First-principles data

| Compound | Symmetry | System | Functional | Remark | Result |
|---|---|---|---|---|---|
| low-density amorphous InGaZnO₄ (5.24 g/cm³) | - | O atom (bonded to 1 In and 2 Ga; 3.54 Å from the defect) at an O vacancy holding one H (charge +1; as H on metal; the missing O was bonded to 1 In and 2 Zn; nearest metals In at 1.9 Å, Zn at 2.2 Å, Zn at 2.3 Å, Zn at 3.3 Å and In at 4.1 Å) | r2SCAN | such values missed their lab check; a learned potential made the glass; includes a lasting rearrangement of the glass | ¹⁷O quadrupolar coupling constant C_Q 6.07 MHz; EFG asymmetry parameter η 0.14 |
| As on the N site at the 180° domain boundary on the (101̄0) plane in wurtzite AlN | - | IDB* (zigzag) domain wall, total defect charge q = 0, one per 185 Å² of wall area | r²SCAN+rVV10 | not checked against measurements; a deeper place may be missing | binding energy between defect and domain wall, E_b > 0 for attraction 0.051 eV |
| bare Ru(0001) | - | reaction AlMe2(OiPr) → AlMe(OiPr)* + Me* (AlMe2(OiPr) = isopropoxodimethylaluminium) at a full inhibitor layer of (dimethylamino)trimethylsilane (bound by SiMe3(NMe2) → SiC5H14N* + ½ H2; 1.9 per nm²), less one molecule per cell,, 1.57 nm² cell | r²SCAN+rVV10 | an unconfirmed saddle | net Bader charge of the reacting Ru atom at the TS -0.04 e; net Bader charge of the reacting Al atom at the TS 2.18 e; net Bader charge of the reacting C atom at the TS -0.41 e |
| gaseous Al(CF3) | - | name: (trifluoromethyl)aluminium | r²SCAN-D4//ωB97X-D3(BJ) | - | adiabatic ionization potential 8.40 eV |
| (Al, F) co-substituted perovskite SrTiO₃ (1 Al on Ti sites and 1 F on O sites per 8 formula units) | - | most favorable arrangement found, P1 symmetry, no external stress | PBEsol | not checked against measurements; its symmetry isn't settled | softest optical mode frequency at Γ (40 atoms per cell, LO-TO splitting not included) 25 cm⁻¹; frequency of the highest zone-center optical mode (40 atoms per cell, no LO/TO splitting) 826 cm⁻¹ |
| amorphous SiO₂ functionalized with Si-CH₃ at 4.1 groups per nm² | - | etch step (*O)3Si(CH3) + HF(g) + NH3(g) → (*O)2SiF(CH3) + *OH + NH3(g) (HF breaking the Si-O back bond, with NH3 as the proton's relay), initial d(Si-O) = 1.61, 1.64, 1.66 Å and d(Si-C) = 1.84 Å at the reacting Si, 1.66 Å bond broken, cell area 1.45 nm² | transition-state theory on HSE06-D3(BJ)//r²SCAN+rVV10 | r2SCAN+rVV10 missed its lab check on barriers; may include the release of crowding strain; one patch of a glass that a learned potential made; one site of one small amorphous model | log₁₀[k(25 °C)/s⁻¹] for reaction from the adsorbed complex 2.8; log₁₀[k(250 °C)/s⁻¹] for reaction from the adsorbed complex 6.6; log₁₀[k(600 °C)/s⁻¹] for reaction from the adsorbed complex 8.5 |
| Me3Al on the unpassivated In₀.₅Ga₀.₅As(110) surface | - | associative (non-dissociative) adsorption at 0.69 nm⁻² | RPBE-D3//r²SCAN+rVV10 | the same calculation in r2SCAN+rVV10 missed its lab check; the alloy is an ordered stand-in; counts from the monomer, though the vapour can be largely dimers | adsorption energy, negative when adsorption is favourable -0.98 eV |
| thiophene adsorbed on bare θ-TaN(0001), ending in Ta | - | coverage 1.12 per nm², reacted: split into 2 × C2H2 (on Ta) and S (on Ta), 1 C-C and 2 S-C bonds opened | r²SCAN+rVV10 | this method missed its lab check; the surface is metastable, as it has a lower form; other products may be lower | adsorption energy of the reacted state relative to the gas-phase molecule (negative if exothermic) -10.90 eV |
| unsupported (011) nanosheet comprising 12 cationic layers of orthorhombic Pbcn-ZrO₂ | - | bare slab, Miller indices for a 5.0 × 5.6 × 5.2 Å cell | r²SCAN+rVV10 | not checked against measurements; the Pbcn crystal isn't quite a minimum; the film left that phase as it relaxed, and what it became depends on the search; the k-mesh can miss a band edge | ionization energy averaged over both surfaces 6.08 eV; χ (mean of both faces) 1.81 eV; calculated electronic band gap (counting any surface states) 4.26 eV |
| cubic calcium fluoride CaF₂ | Fm3̄m, cubic | W-for-Ca substitution | r²SCAN with HSE06 band edges | spin-orbit coupling matters here, and is left out; less sure for a partly filled d or f shell; the host's gap may be too narrow | charge-state transition level (+1/+2) referenced to the VBM 5.62 eV; charge-state transition level (+1/+2) under the CBM 3.82 eV; charge-state transition level (0/+1) referenced to the VBM 7.54 eV; charge-state transition level (0/+1) under the CBM 1.91 eV |
| silicon dangling bond backed by three silicon atoms near the interface between nitrided SiO₂ and (001) silicon | - | 1.4 Å into the Si from interface 1, Fermi level at the VBM of Si, against H₂ molecules | HISS | one site in one model; not checked against measurements | defect formation energy at charge +1, measured from the H-passivated configuration of the site 1.23 eV; defect formation energy at charge 0, measured from the H-passivated configuration of the site 1.26 eV; defect formation energy at charge -1, measured from the H-passivated configuration of the site 2.42 eV |
| a-GaZnO (Ga:Zn = 1:1) | - | O atom (bonded to 2 Ga and 1 Zn; 3.00 Å from the defect) at an O vacancy (charge 0; the missing O was bonded to 1 Ga and 3 Zn; nearest metals Zn at 1.5 Å, Ga at 1.7 Å, Zn at 1.8 Å, Zn at 2.5 Å and Ga at 3.3 Å) | LAK on r²SCAN geometries | such values missed their lab check; a learned potential made the glass | ¹⁷O quadrupolar coupling constant C_Q 4.32 MHz |